[MS2] Al₃BNP₃ in Cm, P = 2 GPa: calculated bandgap = 0.59 eV
[PBEsol] Mg4RhCu in P4/mmm: density of states N(E) averaged over approximately E_F ± 0.2 eV = 0.286 states/eV per atom, G_VRH = 38.19 GPa, isotropic Young's modulus in the Voigt–Reuss–Hill (VRH) scheme = 95.69 GPa, stiffness matrix element C11 = 109.7 GPa, stiffness matrix element C12 = 68.04 GPa, stiffness matrix element C13 = 48.42 GPa